Calculated properties

Formula & Symmetry & System & Functional & Result \\
\hline
(110) Pb$_{3}$CdRh$_{2}$ surface & Fmm2, #42 & thickness t = 7.5 Å & PBE & average nearest-neighbor distance 2.775 Å; slab thickness between the outermost nuclei 6.804 Å; smallest interatomic separation 2.701 Å \\
(11-20) Sn$_{2}$Mg$_{2}$As$_{3}$ surface & R3m, #160 & thickness t = 6.1 Å & PBE & average nearest-neighbor distance 2.672 Å; slab thickness between the outermost nuclei 4.408 Å; smallest interatomic separation 2.555 Å \\
VOClBr & Imm2, #44 & nanosheet, 2L & PBE+D3(BJ) & average nearest-neighbor distance 2.134 Å; thickness t measured between outermost atomic centres 9.625 Å; mean interlayer d-spacing 6.180 Å \\
naumannite (Ag$_{2}$Se) & - & (001) slab, thickness t = 3.8 Å & PBE & average nearest-neighbor distance 2.585 Å; slab thickness between the outermost nuclei 2.540 Å; smallest interatomic separation 2.573 Å \\
ε-InSe & - & nanosheet, 3L & PBE+D3(BJ) & average nearest-neighbor distance 2.662 Å; thickness t measured between outermost atomic centres 21.98 Å; mean interlayer d-spacing 8.303 Å \\
(110) CsCl-type RuTi surface & - & thickness t = 8.7 Å & PBE & average nearest-neighbor distance 2.599 Å; slab thickness between the outermost nuclei 6.519 Å; smallest interatomic separation 2.535 Å \\
PdNiSi & P-62m & (10-10) surface, 15.8 Å film & PBEsol & average nearest-neighbor distance 2.337 Å; slab thickness between the outermost nuclei 14.45 Å; smallest interatomic separation 2.266 Å \\
ordered W$_{0.5}$Mo$_{0.5}$S$_{2}$ & Pmmn, #59 & nanosheet, 1L nanosheet & r²SCAN+D3(BJ) & average nearest-neighbor distance 2.402 Å; thickness t measured between outermost atomic centres 3.118 Å; lattice parameter a 3.172 Å; lattice constant b 5.496 Å \\